Calculated properties

Q: What does HSE06 give for Ag3Bi3ZrS8 (R-3m)?
A: The hole effective mass (harmonic mean over directions) is 0.254 m₀.

Task: estimate the HSEsol result for a (10-10) film of Sr2CaAg6 (film thickness ca. 7 Å, Miller–Bravais indices {11-20} in the hexagonal parent, Cd substitution at the outermost Ag positions).
Answer: calculated energy band gap 0.00 eV